Calculated properties

Q: What does PBEsol (partly with r2SCAN force constants) + T-matrix and Boltzmann transport give for a P dopant on a Ga site (P_Ga) in GaInO4Zn in R3m (ordered model, charge +2, no free-carrier scattering, 1e20 defects/cm³, averaged over directions) (remark: the same calculation in r2SCAN missed its lab check on dopants that give free carriers; the defect's scattering is probably a little low; the real, disordered material conducts heat much less well; probably a little high, from the phonon mesh)?
A: The relative lowering of the 300 K lattice thermal conductivity is 13 % and the increase in thermal resistivity at room temperature is 6.6 m K/kW.

Task: estimate the PBEsol (partly with r2SCAN force constants) + T-matrix and Boltzmann transport result for a Hf dopant on a C site (Hf_C) in 4H-CSi (4H polytype, hexagonal (h) C site, charge +2, Hf relaxed off the site, like an interstitial beside a vacancy, no free-carrier scattering, 1e20 defects/cm³, averaged over directions) (remark: the same calculation in r2SCAN missed its lab check on dopants that give free carriers; the defect's scattering is probably a little low; from a small supercell, whose images affect the defect strongly).
Answer: relative lowering of the 300 K lattice thermal conductivity 79 % and increase in thermal resistivity at room temperature 9.0 m K/kW